Compound & Symmetry & Case & observed & Functional & Remark & Result \\
\hline
ReBC & P6$_{3}$mc & - & - & optB86b-vdW & - & density of states within about 0.2 eV of the Fermi level 0.248 states/eV per atom \\
PtScMgSi & P6$_{3}$mc & -3% uniaxial strain along [1-100] & - & r²SCAN & - & density of states within about 0.2 eV of the Fermi level 0.288 states/eV per atom \\
Bi$_{3}$Se$_{4}$ & - & isolated sheet & - & WC & - & density of states within about 0.2 eV of the Fermi level 0.334 states/eV per atom \\
Fe2Co4CdSi & R-3m & - & - & GGA-PBEsol & doubtful & density of states within about 0.2 eV of the Fermi level 0.358 states/eV per atom; spin polarisation near the Fermi level 27.04 % \\
CuAgAl$_{2}$ & P$\bar{6}$m2 & - & - & r²SCAN & - & density of states within about 0.2 eV of the Fermi level 0.296 states/eV per atom; mean Fermi velocity 8.524 10⁵ m/s \\
Ta$_{2}$Cu$_{2}$P$_{3}$Cl$_{3}$ & Amm2 & - & - & LDA & - & density of states within about 0.2 eV of the Fermi level 0.474 states/eV per atom \\
WTi & P2$_{1}$/m & +1% biaxial strain in the (001) plane & - & GGA-PBEsol & - & density of states within about 0.2 eV of the Fermi level 1.170 states/eV per atom; mean Fermi velocity 3.336 10⁵ m/s; energy relative to the unstrained cell 2.524 meV/atom; mean in-plane stress, positive in tension 2.612 GPa \\
ordered MnCd$_{0.5}$Zn$_{0.5}$ & P4/mmm & - & - & LDA (VWN) & - & density of states within about 0.2 eV of the Fermi level 0.866 states/eV per atom; mean Fermi velocity 3.108 10⁵ m/s; spin polarisation near the Fermi level -65.72 %; largest spin moment on one atom 3.130 μB \\
WMo3C4 & Pmm2 & +1.6% biaxial strain in the (001) plane & - & GGA-PBE & - & density of states within about 0.2 eV of the Fermi level 0.205 states/eV per atom; energy relative to the unstrained cell 12.76 meV/atom; mean in-plane stress, positive in tension 11.99 GPa \\
Si$_{5}$C$_{3}$ & Cm & +2.25% shear strain between [001] and [010] & - & GGA-PBEsol & - & density of states within about 0.2 eV of the Fermi level 0.109 states/eV per atom; energy relative to the unstrained cell 2.218 meV/atom; shear stress 2.576 GPa \\
Zn$_{2}$CaSb$_{2}$ & P$\bar{3}$m1 & at 4 GPa & - & LDA & - & density of states within about 0.2 eV of the Fermi level 0.051 states/eV per atom \\
ZrNbMo2 & P2/m & - & - & vdW-DF-cx & - & density of states within about 0.2 eV of the Fermi level 1.068 states/eV per atom \\
ZnPr$_{3}$C & Pm$\bar{3}$m & on the lattice of Pr3CdC & - & r²SCAN & - & density of states within about 0.2 eV of the Fermi level 3.563 states/eV per atom; spin polarisation near the Fermi level 76.70 %; largest spin moment on one atom 2.066 μB \\
Bi$_{4}$ZnNiLa$_{2}$ & P$\bar{4}$m2 & at 4 GPa & - & LAK & - & density of states within about 0.2 eV of the Fermi level 0.406 states/eV per atom \\
CrCaO$_{3}$ & Pm$\bar{3}$m & at 2.5 GPa & CrCaO3 (orthorhombic perovskite, Pnma) at ambient pressure: ordered moment = 1.09 μB (for Cr) & GGA-PBEsol & - & density of states within about 0.2 eV of the Fermi level 0.720 states/eV per atom; largest spin moment on one atom 1.458 μB \\
Ag & Fm$\bar{3}$m & - & shear modulus = 28 GPa (single crystal), Young's modulus = 83 GPa (fcc), C11 = 119 GPa (single crystal), C12 = 93.4 GPa (A1, single crystal, 298 K, adiabatic) & optB88-vdW & - & density of states within about 0.2 eV of the Fermi level 0.267 states/eV per atom; mean Fermi velocity 14.35 10⁵ m/s; shear modulus (Hill average) 29.65 GPa; Young's modulus (Hill average) 81.15 GPa; elastic constant C11 120.8 GPa; elastic constant C12 93.66 GPa \\